Computed values

transition-state theory on rev-vdW-DF2//r2SCAN+rVV10 predicts that the reaction O-H* + MoCl5 → O-MoCl4* + HCl at a full inhibitor layer of 1,2,4-triazole (bound by triazole + OH* → C2H2N3* + H2O; 2.7 per nm²) on a-Al₂O₃ (7.2 OH/nm²) (10 Pa gas pressure, 1.11 nm² cell) (remark: not checked against measurements; one patch of a glass that a learned potential made; the slab has a lower form; with estimated vibrations) has a Arrhenius activation energy of the reaction from the adsorbed state (400 °C) of 1.30 eV, a log10 of the rate constant of the reaction from the adsorbed state in s⁻¹ (400 °C) of 3.5, a log10 of the reverse rate constant in s⁻¹ (400 °C) of 8.9 and a log10 of the reaction probability per collision (400 °C) of -2.9. transition-state theory on r2SCAN+rVV10 gives the reaction [C8H17S]* + MoCl5 → Cl* + [C8H17S]MoCl4* at a full inhibitor layer of 1-octanethiol (bound by OctSH → C8H17S* + ½ H2; 5.9 per nm²), less one molecule per cell, on Mo(110) (clean surface) (10 Pa gas pressure, 1.54 nm² cell) (remark: not checked against measurements; each molecule is taken to wait as the bound ion; from a constrained structure, not a true saddle; the adsorbed precursor is ionized, so this holds only at about one per cell; the rate leaves out the wait in a deeper state, so may be far too fast; the reference layer relaxed to a lower form; the top may be a constrained point on the way into the layer; with estimated vibrations) a Arrhenius activation energy of the reaction from the adsorbed state (400 °C) of 1.08 eV, a log10 of the prefactor of the reaction from the adsorbed state in s⁻¹ (400 °C) of 12.2 and a log10 of the rate constant of the reaction from the adsorbed state in s⁻¹ (400 °C) of 4.1.